Calculated properties

r²SCAN gives MnF3 (space group Pm-3m, cubic) a magnetic moment per atom of 1.0 μ_B/atom.